First-principles data

Formula, Symmetry, Case, Theory, Result
AlB4P5, No. 160, -, PET-MAD-S 1.6 (machine-learned potential), lowest optical phonon frequency at Γ (imaginary shown as negative) 99.51 1/cm
magnesium zinc selenide MgZn3Se4, No. 115, using the CdZn3Se4 cell parameters, BLYP, C33 64.06 GPa; C44 28.47 GPa; Hill-averaged Poisson ratio 0.285; polycrystalline P-wave velocity 4.110 km/s; polycrystalline transverse sound velocity 2.255 km/s; elastic-constant Debye temperature TD 253.0 K
Mn3Sn2, Pnma, "-2.25% biaxial strain in the (001) plane, other dimensions held", GGA-PBEsol, magnetization M 1.21 μ_B/atom
intermetallic RuAgCu2, No. 10, "biaxial ε∥ = +2.4%, (001) plane", r²SCAN, unit cell dimension a 4.815 angstrom; cell parameter along the b axis 2.607 angstrom; c lattice constant 4.875 angstrom; volumetric mass density 9.939 g cm⁻³; average nearest-neighbour interatomic distance 2.607 angstrom; shortest Cu–neighbor distance in the first coordination shell 2.607 angstrom